Calculated properties

According to GLLB-SC, tetragonal TeI2 in P4_2/mnm, #136 has a hole mass (harmonic mean over directions) of 0.914 m_e. At the LDA (VWN) level, Mg2PI in R3m (remark: doubtful) shows a hole mass (harmonic mean over directions) of 0.414 m_e. According to vdW-DF2, monoclinic GaAlO3 in C2/m, #12 (-3% biaxial strain in the (001) plane) has a hole mass (harmonic mean over directions) of 2.401 m_e. According to PBE+D3(BJ), orthorhombic lithium tin oxide (Li2Sn2O5) in Ccc2, #37 (+1.5% uniaxial strain along [010], other dimensions held) has a hole mass (harmonic mean over directions) of 3.337 m_e.